When the barium lanthanum copper oxide Ba2LaCu3O7 (Pmmm) (+1% axial strain in the [001] direction) is calculated with PBE+D3(BJ) (remark: doubtful), the electronic DOS in a window of about ±0.4 eV centered on the Fermi energy is 0.349 states/eV per atom.

When GeSn2ZnO4 (Imm2) (at 3 GPa) is calculated with r2SCAN+rVV10, the effective mass of electrons is 0.32 m_0.